MoO6TiV2 [R3, #146], under biaxial strain of +2.4% in the (11-20) plane; r²SCAN (remark: doubtful: two programs disagree under PBEsol); strain energy 10.80 meV/atom
L12 Fe3Ge, -3% [111] uniaxial strain, lateral dimensions fixed; SevenNet-0 (machine-learned potential); strain energy 9.313 meV/atom; σ_uniaxial (tensile > 0) -8.587 GPa
Sn6Si3Ge [R3m], +1% uniaxial strain along [11-20]; GGA-PBEsol; strain energy 0.744 meV/atom; σ_uniaxial (tensile > 0) 0.824 GPa
berndtite (S2Sn) [P-3m1, #164], +1.6% biaxial strain in (10-10), no Poisson relaxation; CHGNet 0.3.0+D3(BJ) (machine-learned potential); strain energy 2.656 meV/atom; half-trace of the in-plane stress tensor (compression negative) 1.058 GPa
brookite (O2Ti), under uniaxial strain of -1.6% in the [001] direction; Buckingham (force field); strain energy 1.772 meV/atom; σ_uniaxial (tensile > 0) -3.395 GPa
InSbSeTe2 [C2/m, #12], under uniaxial strain of +3% in the [010] direction; rVV10; strain energy 3.951 meV/atom; σ_uniaxial (tensile > 0) 1.317 GPa
Bi2MgO6 [P42/mnm, #136], under uniaxial strain of +1% in the [001] direction; N12; strain energy 0.817 meV/atom; σ_uniaxial (tensile > 0) 2.090 GPa
Cd3Te4Zn [Amm2, #38], under uniaxial strain of -3% in the [100] direction; r²SCAN+rVV10+SOC; strain energy 4.201 meV/atom; σ_uniaxial (tensile > 0) -1.374 GPa
GaAlN2 [R3m], -1% biaxial strain in the (10-10) plane; r²SCAN; strain energy 2.936 meV/atom; half-trace of the in-plane stress tensor (compression negative) -4.357 GPa
chalcopyrite ZnSiP2 [I-42d], -2% uniaxial strain along [110]; r²SCAN; strain energy 3.678 meV/atom; σ_uniaxial (tensile > 0) -3.147 GPa
CdSe5Zn4 [R3m, #160], -2.25% biaxial strain in (0001), no Poisson relaxation; r²SCAN+D3(BJ); strain energy 11.52 meV/atom; half-trace of the in-plane stress tensor (compression negative) -3.672 GPa
Ge5Si [P3m1], +1.6% uniaxial strain along [0001]; GGA-PBEsol; strain energy 2.596 meV/atom; σ_uniaxial (tensile > 0) 2.331 GPa
rhombohedral Sb2Te3, under uniaxial strain of +1.6% in the [1-100] direction; HSE06+D3(BJ); strain energy 1.932 meV/atom; σ_uniaxial (tensile > 0) 1.140 GPa
Cd3Hg2MgTe6 [P3m1, #156], under uniaxial strain of +3.6% in the [1-100] direction; MACE-MPA-0 (machine-learned potential); strain energy 5.341 meV/atom; σ_uniaxial (tensile > 0) 1.357 GPa
Ba2LaO6Ru [R-3, #148], under uniaxial strain of +1% in the [11-20] direction; PET-OMat-S (machine-learned potential) (remark: not the ground state); strain energy 0.386 meV/atom; σ_uniaxial (tensile > 0) 0.980 GPa
Al3BP3As [Pmm2], +0.5% biaxial strain in the (001) plane; GFN1-xTB (tight binding); strain energy 0.348 meV/atom; half-trace of the in-plane stress tensor (compression negative) 0.581 GPa
Cd2Rb2S4Sr [C2/m, #12], +2% biaxial strain in (001), no Poisson relaxation; r²SCAN; strain energy 5.011 meV/atom; half-trace of the in-plane stress tensor (compression negative) 1.324 GPa
Cd4S4SeZn [R3m, #160], +3.6% biaxial strain in (0001), no Poisson relaxation; PET-OMat-S (machine-learned potential); strain energy 23.57 meV/atom; half-trace of the in-plane stress tensor (compression negative) 3.780 GPa
As2KTa [I-42d, #122], under biaxial strain of +1.6% in the (001) plane; PET-OMat-S (machine-learned potential); strain energy 1.458 meV/atom; half-trace of the in-plane stress tensor (compression negative) 0.424 GPa
chalcopyrite As2CdSn, under uniaxial strain of +2% in the [110] direction; PET-OMAD-S+D3(BJ) (machine-learned potential); strain energy 2.172 meV/atom; σ_uniaxial (tensile > 0) 1.284 GPa
C2SiTi [P-4m2, #115], under uniaxial strain of +1% in the [001] direction; GGA-PBEsol; strain energy 0.747 meV/atom; σ_uniaxial (tensile > 0) 2.177 GPa
Cd3Zn4Se7 [R3m], -1% biaxial strain in the (0001) plane; MACE-MPA-0+D3(BJ) (machine-learned potential); strain energy 1.526 meV/atom; half-trace of the in-plane stress tensor (compression negative) -0.984 GPa
C4SiTaZr2 [P3m1, #156], under biaxial strain of -1.5% in the (11-20) plane; MACE-MPA-0 (machine-learned potential); strain energy 3.636 meV/atom; half-trace of the in-plane stress tensor (compression negative) -2.424 GPa
HgSTe4Zn4 [R3m, #160], +1% [1-100] uniaxial strain, lateral dimensions fixed; Stillinger-Weber (force field); strain energy 0.734 meV/atom; σ_uniaxial (tensile > 0) 0.843 GPa